- LiGeCl₃ [P6₃, #173]: DD-RSH-CAM with spin-orbit coupling calculated bandgap 5.00 eV
- RbCrSe [P4/nmm, #129]: r²SCAN maximum local magnetic moment 3.87 Bohr magnetons, volume magnetization μ0M 0.00 T, energy of the lowest non-ferromagnetic order relative to the ferromagnetic state -350 meV per magnetic atom